Simulation summary

- SiH₃Cl* → SiH₃* + Cl* over Ni/Si-terminated NiSi(111) carrying 1.9 dmap/nm², 1.54 nm² cell, dmap: 1-dimethylamino-2-propoxide: harmonic transition-state theory on r²SCAN+rVV10//rev-vdW-DF2 (remark: the same calculation in rev-vdW-DF2 missed its lab check on clean surfaces' barriers; the layer has a lower arrangement that the search missed; the barrier may be too low, as DFT didn't follow the whole path) lg(k_fwd/s⁻¹) at 200 °C 11.2, lg(k_fwd/s⁻¹) at 300 °C 11.4, lg(k_fwd/s⁻¹) at 400 °C 11.5, log10 of the backward rate constant in site⁻¹ s⁻¹ at 300 °C and unit coverages 1.3, log10 of the unblocked reaction probability per gas-surface encounter at 300 °C (no blocking by the layer) 0.0